First-principles data

When hexagonal iron germanide (101̄0) (P6/mmm, no. 191) (14.3 Å thin film) is calculated with PBE, the magnetic moment is 0.8 μB per atom.

When rhombohedral LiZn₂Mn₃O₈ (R3m, no. 160) is calculated with PBE, the magnetic moment is 0.6 μB per atom.

When tetragonal Fe₂CoNi (1 1 0) (P4/mmm, no. 123) (3.4 Å thin film) is calculated with PBE, the magnetic moment is 2.0 μB per atom.

We ran PBEsol on rhombohedral RbSmS₂ (R3̄m, no. 166) and found that its magnetic moment is 1.2 μB per atom.